{"formula": "SnS2", "sg": "P-3m1", "case": "1T polytype, in shear on (0001) along [-1100], other stresses relaxed", "xc": "r2SCAN+rVV10", "remark": "this method missed its lab check; the indices depend on the axes' setting, which may be turned 180° about c from the usual one", "ideal shear strength (first maximum of the true stress) [GPa]": 0.94, "ideal-strength-to-shear-modulus ratio": 0.097}
{"formula": "WS2", "sg": "P63/mmc", "case": "2H polytype, in shear on (0001) along [2-1-10], other stresses relaxed", "xc": "optB88-vdW", "remark": "the same calculation in r2SCAN+rVV10 missed its lab check", "ideal shear strength (first maximum of the true stress) [GPa]": 0.56}
{"formula": "palladium monosilicide (PdSi)", "sg": "Pnma, No. 62", "case": "MnP-type phase, lattice parameters b < a < c, shear deformation in the (101)[010] system with relaxation of the other stresses", "xc": "RPBE", "remark": "the same calculation in r2SCAN missed its lab check", "ideal shear strength (first maximum of the true stress) [GPa]": 8.41}
{"formula": "titanium mononitride (TiN)", "sg": "Fm3̄m, No. 225", "case": "under (111)[112̄] shear, all other stress components relaxed", "xc": "r2SCAN", "remark": "this method missed its lab check; in r2SCAN an instability sets in before the peak", "ideal shear strength (first maximum of the true stress) [GPa]": 50.4, "ideal-strength-to-shear-modulus ratio": 0.226}
{"formula": "ruthenium monosilicide (RuSi)", "sg": "Pm3̄m, No. 221", "case": "under (123)[1̄1̄1] shear, all other stress components relaxed", "xc": "r2SCAN", "remark": "this method missed its lab check; in r2SCAN an instability sets in before the peak", "ideal shear strength (first maximum of the true stress) [GPa]": 19.0, "ideal-strength-to-shear-modulus ratio": 0.148}
{"formula": "beryllium (Be)", "sg": "P6₃/mmc, No. 194", "case": "under (0001)[11̄00] shear, all other stress components relaxed", "xc": "PBEsol", "remark": "the same calculation in r2SCAN missed its lab check", "ideal shear strength (first maximum of the true stress) [GPa]": 16.9}
{"formula": "indium(III) phosphide (InP)", "sg": "F4̄3m, No. 216", "case": "ordered alloy with carbon at a site fraction x = 1/8 on the phosphorus sublattice, neutral In₈P₇C supercell, space group F4̄3m, (111)[112̄] shear, all other stress components relaxed", "xc": "r2SCAN", "remark": "not checked against measurements; earlier instabilities weren't tested", "ideal shear strength (first maximum of the true stress) [GPa]": 4.43, "engineering shear strain γ at the ideal shear strength [%]": 36.8, "ideal shear strength change (τ_alloy − τ_host)/τ_host [%]": -6.8}
{"formula": "copper dialuminide (CuAl₂)", "sg": "I4/mcm, No. 140", "case": "C16-type structure, fully relaxed shear deformation in the (011)[111̄] system", "xc": "RPBE", "remark": "the same calculation in r2SCAN missed its lab check", "ideal shear strength (first maximum of the true stress) [GPa]": 7.09}